Simulation summary

| crystal | space group | case | method | result |
|---|---|---|---|---|
| Fe4CoNi2 | Fmm2, No. 42 | - | DFT-PBEsol | a 2.839 Å; lattice constant b 3.920 Å; c-axis lattice parameter 27.36 Å; volumetric mass density 8.720 g/cm^3; nearest-neighbor distance averaged over all atoms 2.402 Å; shortest Co nearest-neighbour distance 2.419 Å |
| MnAu8Cu2 | C2/m, No. 12 | - | DFT-PBEsol | a 14.17 Å; lattice constant b 4.037 Å; c-axis lattice parameter 6.383 Å; volumetric mass density 16.80 g/cm^3; nearest-neighbor distance averaged over all atoms 2.713 Å; conventional-cell β 107.8 ° |
| Pb5SnS3Te3 | P3m1 | -2.4% uniaxial strain along [0001] | DFT-HSE06 | a 4.425 Å; c-axis lattice parameter 21.00 Å; volumetric mass density 7.619 g/cm^3; nearest-neighbor distance averaged over all atoms 3.074 Å; shortest Sn nearest-neighbour distance 2.945 Å; longest Sn bond length in the first coordination shell 3.150 Å |
| Sc2PtCu2 | I4/mmm | - | DFT-r2SCAN | a 3.321 Å; c-axis lattice parameter 14.52 Å; volumetric mass density 8.549 g/cm^3; nearest-neighbor distance averaged over all atoms 2.681 Å; shortest Pt nearest-neighbour distance 2.822 Å; longest Pt bond length in the first coordination shell 3.321 Å |
| SnHfMoS6 | P3m1 | - | r²SCAN+rVV10 | a 3.526 Å; c-axis lattice parameter 17.58 Å; volumetric mass density 5.134 g/cm^3; nearest-neighbor distance averaged over all atoms 2.508 Å; shortest Hf nearest-neighbour distance 2.519 Å; longest Hf bond length in the first coordination shell 2.519 Å |
| Ag5Cu3 | P2/m, No. 10 | +0.8% biaxial strain in the (001) plane | DFT-r2SCAN | a 6.992 Å; lattice constant b 2.847 Å; c-axis lattice parameter 6.995 Å; volumetric mass density 9.946 g/cm^3; nearest-neighbor distance averaged over all atoms 2.612 Å; shortest Cu nearest-neighbour distance 2.478 Å |
| Tl2NbBr6 | C2/m, No. 12 | - | DFT-r2SCAN | a 12.67 Å; lattice constant b 7.395 Å; c-axis lattice parameter 7.575 Å; volumetric mass density 5.684 g/cm^3; nearest-neighbor distance averaged over all atoms 2.748 Å; conventional-cell β 126.1 ° |
| CdHgSSe | P3m1 | -2.4% biaxial strain in the (0001) plane | DFT-r2SCAN | a 4.167 Å; c-axis lattice parameter 7.132 Å; volumetric mass density 6.567 g/cm^3; nearest-neighbor distance averaged over all atoms 2.569 Å; shortest S nearest-neighbour distance 2.542 Å; longest S bond length in the first coordination shell 2.549 Å |